First-principles data

Formula	System	Theory	Result
[Mn(SO$_4$)$_2$(H$_2$O)$_4$]2− in water	octahedral, sextet, ligand bound by 2 sulfuryl O; ligand, in any protonation state: sulfate	ωB97M-V/SMD//B3LYP-D4 with no outer waters	Wiberg bond order from Mn to the ligand's sulfuryl O 0.19; Wiberg bond order from Mn to water 0.14
aqueous-phase [Mn(HSO$_4$)(H$_2$O)$_5$]+	octahedral, sextet, ligand bound by 1 sulfuryl O, protonated at sulfuryl O; ligand, in any protonation state: sulfate	ωB97M-V/SMD//B3LYP-D4 with no outer waters	Wiberg bond order from Mn to the ligand's sulfuryl O 0.16; lowest Wiberg bond order from Mn to water 0.12; highest Wiberg bond order from Mn to water 0.16